DFT results

Hf2ZrNi4As4 (I-42m) / DFT-PBEsol / volume: 17 Å³ per atom
orthorhombic ordered AlSe0.2S0.8 (Immm, no. 71) / DFT-r2SCAN / volume: 18 Å³ per atom
monoclinic tin niobium oxide (SnNb2O6) (C2/c, no. 15), under biaxial strain of +4.5% in the (001) plane / DFT-PBEsol / calculated E_gap: 1.9 eV [observed: unstrained SnNb2O6 (C2/c): optical gap 2.3 eV (powder, diffuse reflectance)]
tetragonal strontium copper gold arsenide (Sr4CuAuAs2) (I4mm, no. 107) / DFT-r2SCAN / relative energy taking the P4/mmm atomic ordering with 100% unlike-species pairs as zero: 58.73 meV atom⁻¹
trigonal ordered CaAuAs0.5Sb0.5 (P3m1, no. 156) / DFT-HSE06 / calculated E_gap: 0.0 eV
hexagonal Ti-Pt-In compound TiPtIn (P63/mmc, no. 194) / WC (remark: doubtful: it includes the strain energy of another functional's geometry) / E_f: -0.6 eV per atom
orthorhombic HgAsP (I212121, no. 24) / DFT-r2SCAN / mass per unit volume: 6.982 g/cm^3 / average nearest-neighbor distance: 2.427 angstrom / a: 4.672 angstrom / unit cell dimension b: 7.629 angstrom / unit-cell edge length c: 8.180 angstrom / average nearest-neighbor distance at the 4-coordinate Hg site: 2.702 angstrom
monoclinic Mn-Ni compound Mn3Ni7 (C2/m, no. 12) / MEAM (force field) (remark: not the ground state) / Hill-averaged shear modulus G_H: 68.09 GPa / E_Hill: 180.6 GPa / Poisson's ratio (Voigt–Reuss–Hill average): 0.326 / longitudinal sound velocity v_l (polycrystalline): 5.601 km s⁻¹ / transverse acoustic velocity v_T in polycrystalline form: 2.846 km s⁻¹ / Debye temperature (elastic): 422.3 K
tetragonal cobalt germanide (CoGe2) (P42/mnm, no. 136), under biaxial strain of +1% in the (001) plane / PET-OMat-S (machine-learned potential) / volume: 17 Å³ per atom
orthorhombic tantalum tungsten vanadium sulfide (Ta2WVS8) (Imm2, no. 44), external pressure of 1 GPa / r2SCAN+rVV10 / D(E) averaged from about 0.4 eV below to about 0.4 eV above E_F: 0.515 states/eV per atom
monoclinic Mg2GeO4 (C2/m, no. 12), with the lattice vectors of Mg2SnO4 / DFT-PBEsol (remark: doubtful: a control may not isolate what it is meant to, or may not be quite as described) / CBM effective mass: 0.32 m₀
rhombohedral Zn2SbNi3O8 (R-3m, no. 166) / DFT-PBEsol (remark: not the ground state) / transverse acoustic velocity v_T in polycrystalline form: 3.174 km s⁻¹ / Debye temperature (elastic): 483.5 K